Computed values

Q: What does crystal optics for second-harmonic generation (r2SCAN+rVV10's bands, shifted to HSE06's gap) give for AgAu<sub>3</sub>O<sub>6</sub> in P1 (wavelength: 2090)?
A: The spatial walk-off in the optimum phase-matching direction for SHG of 2090 nm light is 10.5 deg, the birefringence value (Δn) at λ = 2090 nm is 0.682 and the minimum phase-matchable second-harmonic wavelength λ<sub>SH</sub> is 701 nm.

Task: estimate the crystal optics for second-harmonic generation (r2SCAN+rVV10's bands, shifted to HSE06's gap) result for ordered CsTe<sub>0.5</sub>Se<sub>1.5</sub> in Cm (wavelength: 2090).
Answer: spatial walk-off in the optimum phase-matching direction for SHG of 2090 nm light 3.0 deg, birefringence value (Δn) at λ = 2090 nm 0.159 and minimum phase-matchable second-harmonic wavelength λ<sub>SH</sub> 491 nm